According to r²SCAN on r²SCAN+rVV10 geometries, a surface Ru atom (bonded to 9 Ru, and to 2 C and Co of the adsorbate; 1.0 Å below the adsorbate-free surface's top heavy atom) beside reacted dicobalt hexacarbonyl tert-butylacetylene (split into C12H9Co2O6 (on O and Ru) and H (on Ru)) on (2×2)-O/Ru(0001) (0.25 ML, hcp hollow) (coverage 0.57 × 10¹⁴ cm⁻²) (remark: other products may be lower) has a ground-state Bader charge of Ru of 0.11 e and a final-state Bader charge of Ru, including the core-hole charge of -0.19 e.